First-principles data

[a mean-field microkinetic model on rev-vdW-DF2 (worse than guessing on published processes)] Mo(C6H6)(CO)3 + O3 + H2 thermal ALD of Mo on an Mo(110) substrate, reactants dosed in the order listed, doses: 10 Pa for 2 s then 100 Pa for 10 s then 100 Pa for 10 s, with 5 s purges (remark: this model missed its lab check; the model has no sink for the precursor's carbon, so any that stays limits growth; saturation is unsure, as dense layers rebuild the surface; no growth of Mo, with solid MoO2 favoured; that may be false, as this functional puts deposition too far uphill; the lack of growth may be false, as a ligand can't leave in the model): net Mo growth per cycle (100 °C) = 0.00 atoms/nm², net Mo growth per cycle (200 °C) = 0.00 atoms/nm²